We ran SOGGA11 on orthorhombic Hg₂ZnSeTe₂ (Imm2, #44) (-1.2% uniaxial strain along [100]) and found that its calculated Eg is 0.34 eV.
When trigonal In₂Al₄P₃As₃ (P3m1, #156) is calculated with HISS+SOC, the calculated Eg is 1.48 eV.
We ran SCAN+rVV10 on tetragonal ZrNbCN (P4/mmm, #123) and found that its calculated Eg is 0.00 eV.
We ran HSE on TiSi4TaC6 (P3m1) (-1.2% biaxial strain in the (10-10) plane) and found that its calculated Eg is 0.00 eV.
When cubic SrPdF₆ (Fm3̄m, #225) (+1% biaxial strain in the (001) plane) is calculated with HSE, the calculated Eg is 4.50 eV.
As measured, unstrained AlN (hexagonal) has a band gap of 6.2 eV (300 K, direct). We ran r²SCANh on B1 AlN (+2.4% biaxial strain in the (001) plane, other dimensions held) and found that its calculated Eg is 5.58 eV.
We ran r²SCAN+rVV10 on orthorhombic Hf₆CdAg₅ (Cmm2, #35) and found that its calculated Eg is 0.00 eV.
We ran GGA-PBEsol on orthorhombic VMnAl₂ (Imm2, #44) and found that its calculated Eg is 0.28 eV.
When rhombohedral KIn₂Cu₃P₂ (R3̄m, #166) is calculated with r²SCAN+rVV10, the calculated Eg is 0.00 eV.
When VF3 (Pm-3m) is calculated with HSE (remark: doubtful: the run may have ended in a false, metastable or unconverged electronic or spin state), the calculated Eg is 0.00 eV.
When BaYCuS3 (Cmcm) (+1.12% shear strain between [001] and [010]) is calculated with HISS, the calculated Eg is 2.55 eV.
We ran rev-vdW-DF2 on Ca2Ti2SnSiO10 (C2) (+0.75% biaxial strain in the (010) plane) and found that its calculated Eg is 2.72 eV.